Task: estimate the r2SCAN result for a (110)-oriented film of platinum silicide (PtSi) (~8 Å thick, outermost Si replaced by Al).
Answer: DOS near EF (about ±0.2 eV) 0.357 states/eV per atom

Q: What does HSE12s give for trigonal SrCaAu2Sn2 [P-3m1]?
A: The DOS near EF (about ±0.2 eV) is 0.248 states/eV per atom.

Q: What does BEEF-vdW give for a (010)-oriented film of Sc3Ta2NbC6 (film thickness ca. 14 Å, Miller–Bravais indices {11-20} in the hexagonal parent, Hf substitution at the outermost Sc positions)?
A: The DOS near EF (about ±0.2 eV) is 0.294 states/eV per atom.

Task: estimate the SOGGA result for the (001) surface of Au5Ag2In3 [C2/c] (10.3 Å film).
Answer: DOS near EF (about ±0.2 eV) 0.315 states/eV per atom

Task: estimate the PBEsol result for the (101) surface plane of tetragonal Y4ZnAl [P4/mmm] (10.1 Å thick).
Answer: DOS near EF (about ±0.2 eV) 1.280 states/eV per atom

Task: estimate the r2SCAN result for the (110) surface plane of tetragonal RuZn4 [I4/m] (17.7 Å thick).
Answer: DOS near EF (about ±0.2 eV) 0.289 states/eV per atom

Q: What does optB88-vdW give for the (100) surface plane of monoclinic TaNi5 [C2/m] (3.8 Å thick)?
A: The DOS near EF (about ±0.2 eV) is 1.435 states/eV per atom.

Q: What does WC give for the (10-10) surface of MgSc2Pd3 [P-3m1] (4.0 Å film)?
A: The DOS near EF (about ±0.2 eV) is 0.577 states/eV per atom.

Task: estimate the HSE06 result for the (001) surface plane of orthorhombic ScPtGe [Pnma] (14.8 Å thick) (remark: doubtful).
Answer: DOS near EF (about ±0.2 eV) 0.369 states/eV per atom

Q: What does PBEsol+SOC give for the (100) surface plane of tetragonal NdCo2B2 [I4/mmm] (3.5 Å thick)?
A: The DOS near EF (about ±0.2 eV) is 1.781 states/eV per atom, the largest local magnetic moment (spin contribution) is 2.991 μ_B and the maximum absolute site-resolved orbital moment m_orb is 2.102 μ_B.

Task: estimate the r²SCAN+D3(BJ)-ATM result for the (010) surface of Ti2Ru [Cmcm] (19.8 Å film).
Answer: DOS near EF (about ±0.2 eV) 0.921 states/eV per atom

Q: What does optPBE-vdW give for tetragonal Ni5CuAl4 [P4/mmm] (remark: doubtful)?
A: The DOS near EF (about ±0.2 eV) is 0.476 states/eV per atom.